Q: What does r²SCAN+U give for MgRh2TiO6 (Pc)?
A: The bulk elastic modulus is 216 GPa.

Task: estimate the r²SCAN result for rhombohedral B<sub>3</sub>C<sub>3</sub>Ca (R32).
Answer: bulk elastic modulus 129 GPa

Q: What does r²SCAN+U give for orthorhombic CsTlCu<sub>2</sub>O<sub>2</sub> (cesium thallium copper oxide) (Pmmn)?
A: The bulk elastic modulus is 23 GPa.

Task: estimate the r²SCAN result for Ga3AlP4 (I-42m).
Answer: bulk elastic modulus 88 GPa

Q: What does r²SCAN+rVV10 give for tetragonal Nb<sub>2</sub>MoPb<sub>5</sub>Te<sub>2</sub> (niobium molybdenum lead telluride) (P4/mmm)?
A: The bulk elastic modulus is 47 GPa.

Q: What does r²SCAN+rVV10 give for SbSiTe3 (R-3, #148)?
A: The bulk elastic modulus is 25 GPa.

Task: estimate the r²SCAN+rVV10 result for orthorhombic Ge<sub>3</sub>O<sub>8</sub>Si (Cmmm).
Answer: bulk elastic modulus 274 GPa

Task: estimate the r²SCAN result for trigonal AsCoHf<sub>2</sub>MgNi<sub>2</sub>Sb<sub>2</sub> (P3m1).
Answer: bulk elastic modulus 128 GPa

Task: estimate the r²SCAN+rVV10 result for rhombohedral CTeY<sub>2</sub> (R-3m).
Answer: bulk elastic modulus 93 GPa

Task: estimate the r²SCAN+rVV10 result for Nb2Fe2SnTe (P-4m2).
Answer: bulk elastic modulus 179 GPa

Task: estimate the r²SCAN result for tetragonal Nb<sub>2</sub>MoSe (niobium molybdenum selenide) (P4/nmm).
Answer: bulk elastic modulus 76 GPa

Q: What does r²SCAN+rVV10 give for tetragonal NbO<sub>2</sub> (niobium oxide) (I4/mmm)?
A: The bulk elastic modulus is 184 GPa.
In experiments on NbO2 (tetragonal, I41/a), the bulk modulus is 234.19 GPa (296 K, isothermal, Hill average from single-crystal constants, ultrasonic pulse).